First-principles data

HSE06 on r2SCAN geometries gives an O atom (bonded to 1 Ga and 2 Zn; 3.80 Å from the defect) at an O vacancy (charge 0; the missing O was bonded to 2 In and 1 Ga; nearest metals In at 1.6 Å, Ga at 1.9 Å, In at 2.0 Å, Ga at 3.2 Å and Ga at 3.2 Å) in amorphous In-Ga-Zn oxide (In:Ga:Zn = 1:3:2) (remark: such values missed their lab check; a learned potential made the glass) a quadrupole coupling C_Q of ¹⁷O of 4.50 MHz. DFT-HSE06 predicts that F-decorated O vacancy near the interface of amorphous Al2O3 on amorphous In3GaZn2O8 (in the amorphous Al2O3, 5.2 Å away from interface 1) (remark: one site in one model; not checked against measurements) has a binding energy (positive if bound) relative to a free F atom (charge +1 before and after) of 7.17 eV. DFT-r2SCAN gives Co substituting for Ga (Co_{Ga}) in wurtzite GaN [P63mc, no. 186] (total magnetization (μB): 4 for q = 0, 3 for q = -1) (remark: such barriers missed their lab check, and real ones can be far lower) a classical capture barrier from the configuration-coordinate curves (electron capture at charge 0) of 0.30 eV, a Marcus capture barrier (electron capture at charge 0) of 0.28 eV, a classical capture barrier from the configuration-coordinate curves (hole capture at charge -1) of 0.44 eV and a Marcus capture barrier (hole capture at charge -1) of 0.42 eV. r2SCAN molecular dynamics gives one impact of a neutral 50 eV Ar atom on initially adsorbate-free p(2×2) asymmetric-dimer Si(100) slab with F added at an areal density of 13.5 nm⁻² (incident at 75° from the normal, on a line that passes 1.42 Å from F 0.9 Å above the top and 1.69 Å from F 0.3 Å above the top, slab at 0 K, depths below the host's highest atom, negative above it) (remark: one trajectory, not a mean) a kinetic energy of the projectile (at 0.8 fs) of 50.02 eV, a kinetic energy of the projectile (at 5 fs) of 50.03 eV, a kinetic energy of the projectile (at 9.2 fs) of 50.00 eV, a kinetic energy of the projectile (at 13.4 fs) of 49.80 eV, a kinetic energy of the projectile (at 17.6 fs) of 49.32 eV and a kinetic energy of the projectile (at 21.8 fs) of 49.00 eV.